DFT results

formula  symmetry  theory  result
K2CaH4  I4/mmm  r2SCAN  energy above hull 28 meV/atom; cohesive energy 2.30 eV/atom; density 1.48 g/cm³
Mg<sub>3</sub>Ti<sub>2</sub>Al<sub>18</sub>  Fd-3m, cubic  r2SCAN  absorption of a small sphere in water (400 to 700 nm) 8.2 μm²/μm³; absorption of a small sphere in water (700 to 1350 nm) 2.3 μm²/μm³